Calculated properties

[BEEF-vdW] Al₃In₂As₃Sb₂ [#44], Sn substitutional on Sb (Sn_Sb) (next to 4 Al), 1 in every 10 substituted (remark: doubtful: it includes the strain energy of another functional's geometry): substitution energy = 1.2 eV
[r²SCAN] Ta₄N₅ [#87], Pb substitutional on Ta (Pb_Ta), 1 in every 16 substituted: density of states within about 0.4 eV of the Fermi level = 0.194 states/eV per atom